BaV2F6(11-20) (P-31m, #162), 11.0 Å film by HISS (remark: not the ground state) -> IP 5.3 eV
CdHg2Te3(010) (Cc, #9), 13.8 Å film by DFT-PBEsol -> IP 4.9 eV
In3Al2Sb5 (R3m), (11-20) surface, 9.0 Å film by DFT-PBEsol -> IP 4.7 eV
In3GaPAs3 (P3m1), (11-20) surface, 6.3 Å film by PBEsol+D3(BJ) -> IP 5.3 eV
USeO5 (P21/m, #11), isolated sheet, 1 layer by r2SCAN+D3(BJ)-ATM -> IP 7.6 eV
SrZn2As2, (100) film, about 8 Å thick (on the ordered crystal's own axes), with P for the outermost As by SG4 -> IP 3.5 eV
MgCdSeTe(010) (Cc, #9), 17.6 Å film by optB86b-vdW -> IP 5.8 eV
ZnSiO3(11-20) (R3m, #160), 7.8 Å film by hybrid DFT (HSE06) -> IP 8.2 eV